| formula | space group | theory | remark | ΔH_mix relative to PbO2 (I41/amd) and ZrO2 (I41/amd) [meV per atom] |
|---|---|---|---|---|
| ZrPbO4 | I-4m2 | RPA@r2SCAN | doubtful: the cell and its end members may not have kept one structure | 27.62 |